Calculated properties

crystal	symmetry	system	functional	remark	result
indium aluminum phosphide (InAlP2)	P-4m2, No. 115	substitutional Nb on the Al site	DD-RSH-CAM	a charge may not be stable	maximum stable charge state, q_max 2 e
Cu(111) (clean surface)	-	B atom (in B2H5; bonded to 4 H and B) of the adsorbed product of the step B2H6 → H* + B2H5* (B2H6 dissociates at its B-H bond), coverage 1.14 per nm²	PBEsol ΔSCF on r²SCAN+rVV10 geometries	its lab check passed, but had no case like this; the product may have lower forms	binding energy of the B 1s photoemission line (zero at the Fermi level, calibrated using one measured line) 188.97 eV
pristine Ge(100) in the p(2×2) buckled-dimer reconstruction after an uptake of 6.3 HF nm⁻²	-	recoil ejection of GeF2 from the surface, kick along the outward normal to the group GeF2 as a whole, which has 2 Ge-Ge bonds to the surface and whose Ge lies 3.38 Å below the highest atom, 1.28 nm² cell at 0 K, one trajectory after a recoil of 3.928 eV	r²SCAN molecular dynamics	-	normal component of the GeF2 kinetic energy after 391.3 fs 0.23 eV; normal component of the GeF2 kinetic energy after 470.8 fs 0.20 eV; normal component of the GeF2 kinetic energy after 557.8 fs 0.18 eV
(010)-oriented monoclinic HfO2 between two (001)-oriented TiN electrodes with O added at an areal density of 7.5 nm⁻²	-	added C atom (bonded to 1 O at 1.36 Å, 1 N at 1.42 Å and 2 Ti at 2.08 to 2.17 Å; 1.0 Å outside the electrode's outer plane) at C on O's site (1.0 Å outside the electrode's outer plane) in a stack	r2SCAN meta-GGA	one small model of the interface; includes a wider rearrangement of the stack; atoms move off their sites	ground-state Bader charge of C 0.29 e